DFT results

A (010)-oriented surface of Ni2AlAs (nickel aluminum arsenide) (Pmc21, no. 26) (5.7 Å slab) was studied in optB88-vdW, where its D(E) averaged from about 0.2 eV below to about 0.2 eV above EF equals 0.618 states/eV per atom.

the intermetallic Pd3Zn (0001) surface (P63/mmc, no. 194) (6.8 Å slab) was studied in PW91, where its D(E) averaged from about 0.2 eV below to about 0.2 eV above EF equals 1.125 states/eV per atom.